Computed values

Q: What does ωB97M-V/SMD//B3LYP-D4 give for the aqueous cleavage of the Si-O bond of SiF-O at a corner of the cube Si8O12, whose other corners bear H (a cluster model of SiO2) by acid hydrolysis with H3O⁺ (3 further explicit waters, etchant at 1 mol/L, associative path) (remark: this method missed its lab check; probably too high, as the hydronium must stay beside the bond)?
A: The ΔE‡_elec(gas) contribution to ΔG‡ (25 °C) is 24.1 kJ mol⁻¹, the continuum solvation contribution to the Gibbs energy of activation at 25 °C is 17.5 kJ mol⁻¹, the ΔZPE term of the free-energy barrier ΔG‡ at 25 °C is 3.3 kJ mol⁻¹, the thermal enthalpy correction to ΔG‡ (excluding ZPE) at 25 °C is -4.8 kJ mol⁻¹ and the entropy term (-TΔS) of the free energy barrier at 25 °C is 66.9 kJ mol⁻¹.

Task: estimate the ωB97M-V/SMD//B3LYP-D4 result for the aqueous oxidation of the Si-Si bond of SiH(SiH3)2-SiH3 (a cluster model of silicon) by HO2⁻ (4 further explicit waters, etchant at 1 mol/L, multistep oxidation) (remark: this method missed its lab check).
Answer: ΔE‡_elec(gas) contribution to ΔG‡ (25 °C) -79.1 kJ mol⁻¹, continuum solvation contribution to the Gibbs energy of activation at 25 °C 76.7 kJ mol⁻¹, ΔZPE term of the free-energy barrier ΔG‡ at 25 °C 3.8 kJ mol⁻¹, thermal enthalpy correction to ΔG‡ (excluding ZPE) at 25 °C 2.6 kJ mol⁻¹ and entropy term (-TΔS) of the free energy barrier at 25 °C 47.3 kJ mol⁻¹

Task: estimate the ωB97M-V/SMD//B3LYP-D4 result for H3O⁺-promoted hydrolysis in water of the Sn-O bond in SnF3-OSi(OH)3, a cluster model of tin silicate (3 extra explicit H2O, [etchant] = 1 M, hydrolysis pathway) (remark: this method missed its lab check; the metal has fewer neighbors than in many solids, so may react far more easily than its film; the metal may hold too few waters; ωB97M-V's barriers on metals are below measured ones; forms with a further bridge, which can be much lower, were left out).
Answer: ΔE‡_elec(gas) contribution to ΔG‡ (25 °C) 36.5 kJ mol⁻¹, continuum solvation contribution to the Gibbs energy of activation at 25 °C 13.1 kJ mol⁻¹, ΔZPE term of the free-energy barrier ΔG‡ at 25 °C -2.8 kJ mol⁻¹, thermal enthalpy correction to ΔG‡ (excluding ZPE) at 25 °C 0.5 kJ mol⁻¹ and entropy term (-TΔS) of the free energy barrier at 25 °C -0.5 kJ mol⁻¹

Q: What does ωB97M-V/SMD//B3LYP-D4 give for the oxidation of GeH(GeH3)(SiH3)-GeH3 (a cluster analogue of SiGe) at its Ge-Ge linkage by H2O2 in aqueous media (3 additional explicit water molecules, 1 M etchant, single-step oxidation) (remark: this method missed its lab check; ωB97M-V's barriers for Ge and SiGe are far above those from measured etch rates)?
A: The ΔE‡_elec(gas) contribution to ΔG‡ (25 °C) is 73.4 kJ mol⁻¹, the ΔZPE term of the free-energy barrier ΔG‡ at 25 °C is 0.7 kJ mol⁻¹ and the thermal enthalpy correction to ΔG‡ (excluding ZPE) at 25 °C is 0.4 kJ mol⁻¹.

Q: What does ωB97M-V/SMD//B3LYP-D4 give for aqueous-phase scission of the zirconium–oxygen bond in Zr(OH)3-OZr(OH)3 (a molecular model for ZrO2) by the F⁻ ion (6 extra explicit H2O, [etchant] = 1 M, incoming ligand coordinates to the metal first) (remark: this method missed its lab check; the metal has fewer neighbors than in many solids, so may react far more easily than its film; the metal may hold too few waters; ωB97M-V's barriers on metals are below measured ones; forms with a further bridge, which can be much lower, were left out)?
A: The ΔE‡_elec(gas) contribution to ΔG‡ (25 °C) is 46.1 kJ mol⁻¹, the continuum solvation contribution to the Gibbs energy of activation at 25 °C is 3.5 kJ mol⁻¹, the ΔZPE term of the free-energy barrier ΔG‡ at 25 °C is 1.5 kJ mol⁻¹, the thermal enthalpy correction to ΔG‡ (excluding ZPE) at 25 °C is -3.4 kJ mol⁻¹ and the entropy term (-TΔS) of the free energy barrier at 25 °C is 6.5 kJ mol⁻¹.

Q: What does ωB97M-V/SMD//B3LYP-D4 give for the aqueous cleavage of the Si-Si bond of Si(OH)3-SiH2BH3⁻ (a cluster model of boron-doped silicon) by OH⁻ (3 further explicit waters, etchant at 1 mol/L, associative path) (remark: this method missed its lab check; continuum solvation is poor at so high a charge)?
A: The ΔE‡_elec(gas) contribution to ΔG‡ (25 °C) is 82.2 kJ mol⁻¹, the continuum solvation contribution to the Gibbs energy of activation at 25 °C is -6.4 kJ mol⁻¹, the ΔZPE term of the free-energy barrier ΔG‡ at 25 °C is 0.9 kJ mol⁻¹, the thermal enthalpy correction to ΔG‡ (excluding ZPE) at 25 °C is -3.7 kJ mol⁻¹ and the entropy term (-TΔS) of the free energy barrier at 25 °C is 7.3 kJ mol⁻¹.

Task: estimate the ωB97M-V/SMD//B3LYP-D4 result for the cleavage of the Ge–Si bond by aqueous OH⁻ in the GeH2(SiH3)-SiH3 cluster model of SiGe (with 4 extra water molecules treated explicitly, 1 mol L⁻¹ etchant, direct pathway involving no adduct) (remark: this method missed its lab check; ωB97M-V's barriers for Ge and SiGe are far above those from measured etch rates).
Answer: ΔE‡_elec(gas) contribution to ΔG‡ (25 °C) 39.9 kJ mol⁻¹, continuum solvation contribution to the Gibbs energy of activation at 25 °C 37.0 kJ mol⁻¹, ΔZPE term of the free-energy barrier ΔG‡ at 25 °C -6.4 kJ mol⁻¹, thermal enthalpy correction to ΔG‡ (excluding ZPE) at 25 °C 2.0 kJ mol⁻¹ and entropy term (-TΔS) of the free energy barrier at 25 °C 47.5 kJ mol⁻¹

Q: What does ωB97M-V/SMD//B3LYP-D4 give for H3PO4-induced splitting of Si(OSiH3)F2-OSiH3 (SiO2 model cluster) at its Si–O bond under aqueous conditions (no further explicit waters, etchant at 1 mol/L, associative path) (remark: this method missed its lab check)?
A: The ΔE‡_elec(gas) contribution to ΔG‡ (25 °C) is 1.0 kJ mol⁻¹, the continuum solvation contribution to the Gibbs energy of activation at 25 °C is 4.9 kJ mol⁻¹, the ΔZPE term of the free-energy barrier ΔG‡ at 25 °C is -1.2 kJ mol⁻¹, the thermal enthalpy correction to ΔG‡ (excluding ZPE) at 25 °C is -3.1 kJ mol⁻¹ and the entropy term (-TΔS) of the free energy barrier at 25 °C is 61.2 kJ mol⁻¹.

Task: estimate the ωB97M-V/SMD//B3LYP-D4 result for the cleavage of the In–N bond by aqueous OH⁻ in the In(OH)2(H2O)-NHIn(OH)2(H2O) cluster model of InN (3 extra explicit H2O, [etchant] = 1 M, hydrolysis pathway) (remark: this method missed its lab check; the metal has fewer neighbors than in many solids, so may react far more easily than its film; the metal may hold too few waters; ωB97M-V's barriers on metals are below measured ones; forms with a further bridge, which can be much lower, were left out).
Answer: ΔE‡_elec(gas) contribution to ΔG‡ (25 °C) 91.3 kJ mol⁻¹, continuum solvation contribution to the Gibbs energy of activation at 25 °C -22.9 kJ mol⁻¹, ΔZPE term of the free-energy barrier ΔG‡ at 25 °C -6.6 kJ mol⁻¹, thermal enthalpy correction to ΔG‡ (excluding ZPE) at 25 °C -0.2 kJ mol⁻¹ and entropy term (-TΔS) of the free energy barrier at 25 °C -0.7 kJ mol⁻¹

Task: estimate the ωB97M-V/SMD//B3LYP-D4 result for the aqueous cleavage of the Si-Ge bond of Si(OH)2-Ge on an edge of a ten-atom cage cut from silicon and capped with H, as on a (100) face, with Si elsewhere (a cluster model of SiGe) by water (3 further explicit waters, in pure water, associative path) (remark: this method missed its lab check; ωB97M-V's barriers for Ge and SiGe are far above those from measured etch rates).
Answer: ΔE‡_elec(gas) contribution to ΔG‡ (25 °C) 3.4 kJ mol⁻¹, continuum solvation contribution to the Gibbs energy of activation at 25 °C -7.6 kJ mol⁻¹, ΔZPE term of the free-energy barrier ΔG‡ at 25 °C 7.7 kJ mol⁻¹, thermal enthalpy correction to ΔG‡ (excluding ZPE) at 25 °C 1.5 kJ mol⁻¹ and entropy term (-TΔS) of the free energy barrier at 25 °C 43.7 kJ mol⁻¹

Q: What does ωB97M-V/SMD//B3LYP-D4 give for the oxidation of the Si-Ge bond in the SiGe cluster model Si(GeH3)(OH)F-GeH3 by aqueous peracetic acid (3 additional explicit water molecules, 1 M etchant, stepwise oxidation) (remark: this method missed its lab check; ωB97M-V's barriers for Ge and SiGe are far above those from measured etch rates)?
A: The ΔE‡_elec(gas) contribution to ΔG‡ (25 °C) is -0.8 kJ mol⁻¹, the continuum solvation contribution to the Gibbs energy of activation at 25 °C is 2.6 kJ mol⁻¹, the ΔZPE term of the free-energy barrier ΔG‡ at 25 °C is 5.1 kJ mol⁻¹, the thermal enthalpy correction to ΔG‡ (excluding ZPE) at 25 °C is -2.2 kJ mol⁻¹ and the entropy term (-TΔS) of the free energy barrier at 25 °C is 60.9 kJ mol⁻¹.

Q: What does ωB97M-V/SMD//B3LYP-D4 give for the aqueous cleavage of the Si-N bond of Si(NHSiH3)F2-NHSiH3 (a cluster model of silicon nitride) by H3PO4 with H3O⁺ (3 further explicit waters, etchant at 1 mol/L, its parts already together, associative path) (remark: this method missed its lab check; ωB97M-V's Si-N barriers are far below those from measured etch rates)?
A: The ΔE‡_elec(gas) contribution to ΔG‡ (25 °C) is -36.8 kJ mol⁻¹, the continuum solvation contribution to the Gibbs energy of activation at 25 °C is 18.5 kJ mol⁻¹, the ΔZPE term of the free-energy barrier ΔG‡ at 25 °C is 13.3 kJ mol⁻¹, the thermal enthalpy correction to ΔG‡ (excluding ZPE) at 25 °C is 1.4 kJ mol⁻¹ and the entropy term (-TΔS) of the free energy barrier at 25 °C is 54.2 kJ mol⁻¹.

Task: estimate the ωB97M-V/SMD//B3LYP-D4 result for neutral aqueous hydrolysis of In(OH)2(H2O)–AsH2 (a cluster mimicking InAs) at the In–As bond (microsolvated with 1 extra H2O, in neat H2O, hydrolysis mechanism) (remark: this method missed its lab check; the metal has fewer neighbors than in many solids, so may react far more easily than its film; the metal may hold too few waters; ωB97M-V's barriers on metals are below measured ones).
Answer: ΔE‡_elec(gas) contribution to ΔG‡ (25 °C) 62.6 kJ mol⁻¹, continuum solvation contribution to the Gibbs energy of activation at 25 °C 8.6 kJ mol⁻¹, ΔZPE term of the free-energy barrier ΔG‡ at 25 °C -6.1 kJ mol⁻¹, thermal enthalpy correction to ΔG‡ (excluding ZPE) at 25 °C -4.3 kJ mol⁻¹ and entropy term (-TΔS) of the free energy barrier at 25 °C 44.0 kJ mol⁻¹

Q: What does ωB97M-V/SMD//B3LYP-D4 give for the aqueous cleavage of the B-O bond of B(OH)2-OSi(OH)3 (a cluster model of borosilicate glass) by water (2 further explicit waters, in pure water, associative path) (remark: this method missed its lab check)?
A: The ΔE‡_elec(gas) contribution to ΔG‡ (25 °C) is -6.9 kJ mol⁻¹, the continuum solvation contribution to the Gibbs energy of activation at 25 °C is 19.8 kJ mol⁻¹, the ΔZPE term of the free-energy barrier ΔG‡ at 25 °C is 6.0 kJ mol⁻¹, the thermal enthalpy correction to ΔG‡ (excluding ZPE) at 25 °C is -8.6 kJ mol⁻¹ and the entropy term (-TΔS) of the free energy barrier at 25 °C is 61.9 kJ mol⁻¹.

Task: estimate the ωB97M-V/SMD//B3LYP-D4 result for the aqueous cleavage of the Ge-H bond of GeH2(GeH3)-H (a cluster model of germanium) by HF with H3O⁺ (adduct-free direct pathway, 1 M etchant as a preformed complex, 3 added explicit waters) (remark: this method missed its lab check; ωB97M-V's barriers for Ge and SiGe are far above those from measured etch rates).
Answer: ΔE‡_elec(gas) contribution to ΔG‡ (25 °C) 77.8 kJ mol⁻¹, continuum solvation contribution to the Gibbs energy of activation at 25 °C 7.6 kJ mol⁻¹, ΔZPE term of the free-energy barrier ΔG‡ at 25 °C 0.2 kJ mol⁻¹, thermal enthalpy correction to ΔG‡ (excluding ZPE) at 25 °C 1.9 kJ mol⁻¹ and entropy term (-TΔS) of the free energy barrier at 25 °C 47.0 kJ mol⁻¹

Task: estimate the ωB97M-V/SMD//B3LYP-D4 result for the aqueous cleavage of the Ge-Si bond of Ge(OH)-Si at a corner of a ten-atom cage cut from silicon and capped with H, as on a (111) face, with Si elsewhere (a cluster model of SiGe) by HF2⁻ (with 3 extra water molecules treated explicitly, 1 mol L⁻¹ etchant, direct pathway involving no adduct) (remark: this method missed its lab check; a lower path may exist; ωB97M-V's barriers for Ge and SiGe are far above those from measured etch rates).
Answer: ΔE‡_elec(gas) contribution to ΔG‡ (25 °C) 26.1 kJ mol⁻¹, continuum solvation contribution to the Gibbs energy of activation at 25 °C 78.0 kJ mol⁻¹, ΔZPE term of the free-energy barrier ΔG‡ at 25 °C -10.8 kJ mol⁻¹, thermal enthalpy correction to ΔG‡ (excluding ZPE) at 25 °C 3.0 kJ mol⁻¹ and entropy term (-TΔS) of the free energy barrier at 25 °C 48.8 kJ mol⁻¹